First-principles data

Task: estimate the r²SCAN result for La2Pd3AgZn4 (space group P-4m2).
Answer: mean Bader basin volume (La) 22.7 Å³, mean Bader basin volume (Pd) 22.7 Å³, mean Bader basin volume (Ag) 20.7 Å³ and mean Bader basin volume (Zn) 15.7 Å³

Task: estimate the r2SCAN+U result for copper difluoride (space group Pbcn).
Answer: mean Bader basin volume (Cu) 9.1 Å³ and mean Bader basin volume (F) 12.4 Å³